Calculated properties

With r2SCAN meta-GGA, we obtain for AlCo<sub>6</sub>Y<sub>12</sub> (Im-3) a saturation magnetisation μ_0M_s of 0.029 T and an electron spin polarisation at ε<sub>F</sub> of -39 %.
Calculations on MnCdCaF<sub>6</sub> (P4<sub>2</sub>nm) with r2SCAN+U yield a saturation magnetisation μ_0M_s of 0.44 T.
Calculations on U<sub>3</sub>InCs<sub>3</sub>S<sub>8</sub> (R-3m) with r2SCAN+rVV10 yield a saturation magnetisation μ_0M_s of 0.19 T and an electron spin polarisation at ε<sub>F</sub> of 78 %.
Calculations on Sr3LaMn4O12 (P-42m) with r2SCAN+U yield a saturation magnetisation μ_0M_s of 0.67 T and an electron spin polarisation at ε<sub>F</sub> of 100 %.